r²SCAN+rVV10 run on C10H22N4O10 [C2, No. 5] finished: hole effective mass along the b axis = 7.1 m_e, c-axis hole effective mass = 15 m_e
r²SCAN+rVV10 run on FeTa2S4 [P-3m1] finished: EFG tensor eigenvalue V_zz for Ta = -4.01 ×10²¹ V/m², EFG asymmetry parameter η at the Ta site = 0.00, size of the Ta NMR quadrupolar coupling C_Q = 307 MHz, position of the highest-frequency peak in the tantalum NQR spectrum = 65.8 MHz